Hf8Ir2AgAu intermetallic (I4/mmm, no. 139) | optB88-vdW (remark: doubtful: it includes the strain energy of another functional's geometry) | E_mix (ref. Hf4IrAu and Hf4IrAg, both P4/mmm): -0.763 meV per atom